Simulation summary

NbRuSi (I4mm) was studied in r2SCAN+D3(BJ)-ATM, where its formation energy equals -0.6 eV/atom. Within r2SCAN+rVV10, Mg4SnSe5 (Immm) (remark: doubtful: it includes the strain energy of another functional's geometry) is found to have a formation energy of -1.2 eV/atom. Mg4GaSn (P4/mmm) was studied in rMS-RPBEl, where its formation energy equals -0.1 eV/atom. Within r2SCAN+D4, CdHg3STe3 (Amm2) is found to have a formation energy of -0.3 eV/atom. Zn2Al2O5 (Ima2) was studied in HSE (remark: doubtful: it includes the strain energy of another functional's geometry), where its formation energy equals -2.3 eV/atom. Within MACE-MPA-0 (machine-learned potential), Ag2AuZn3 (R-3m) is found to have a formation energy of -0.1 eV/atom. BSF (R3m) was studied in RPA@r2SCAN, where its formation energy equals -1.6 eV/atom. Within LAK, LuPd4In (F-43m) (remark: doubtful: it includes the strain energy of another functional's geometry) is found to have a formation energy of -0.5 eV/atom. MgCoNi2C (P4/mmm) was studied in HSE (remark: doubtful: it includes the strain energy of another functional's geometry), where its formation energy equals 0.0 eV/atom. Within r2SCAN+rVV10, Ir4NiAu (P4/mmm) is found to have a formation energy of 0.2 eV/atom. YPd6Zn (P4/mmm) was studied in r2SCAN+rVV10 (remark: doubtful: it includes the strain energy of another functional's geometry), where its formation energy equals -0.6 eV/atom. Sr2Ir2ZnCd3 (Pm) was studied in GGA-PBEsol, where its formation energy equals -0.1 eV/atom.